| formula | system | functional | remark | result |
|---|---|---|---|---|
| gas-phase dissociation ZrH(NHMe)3 → ZrH(NHMe)2 + NHMe | - | r²SCAN-D4//ωB97X-D3(BJ) | not checked against measurements | bond dissociation energy at 0 K 3.87 eV |
| amorphous InGaZnO4 of low density (5.53 g/cm³) | O atom (bonded to 1 In, 1 Ga and 2 Zn; 3.15 Å from the defect) at an O vacancy holding one H (charge -1; as H on metal; the missing O was bonded to 2 In and 1 Ga; nearest metals In at 1.9 Å, Ga at 1.9 Å, In at 2.1 Å, Zn at 3.9 Å and Zn at 3.9 Å) | HSE06 on r²SCAN geometries | such values missed their lab check; a learned potential made the glass; metals trap two of the electrons, and in HSE06 such forms are almost never as stable as charge +1 | C_Q(¹⁷O) -3.06 MHz |